First-principles data

- cubic calcium hydride (space group Fm3̄m), started as Pa-3: SevenNet-0 (machine-learned potential) energy relative to the rutile structure -133.3 meV/atom
- rutile-type palladium(II) fluoride, started as Pnnm: HSE06 (remark: doubtful: it includes the strain energy of another functional's geometry) energy relative to the rutile structure 0.88 meV/atom